Randomly distributed W_Al substitutional defects in Al₂Cu (I4/mcm) (6.2 defects per 100 lattice sites, i.e. 9% of the Al sublattice) was studied in PBEsol, where its typical W–W NN distance equals 3.88 angstrom, its typical nearest-neighbor distance from W to Cu equals 2.65 angstrom, its typical nearest-neighbor distance from W to Al equals 2.58 angstrom, its typical Cu–Cu NN distance equals 2.37 angstrom, its typical nearest-neighbor distance from Cu to Al equals 2.49 angstrom and its typical Al–Al NN distance equals 2.70 angstrom.

Randomly placed W atoms on Rh sites in Rh (Fm-3m) (2.9 per 100 lattice sites) was studied in PBEsol, where its typical W–W NN distance equals 4.17 angstrom, its typical nearest-neighbor distance from W to Rh equals 2.63 angstrom and its typical Rh–Rh NN distance equals 2.65 angstrom.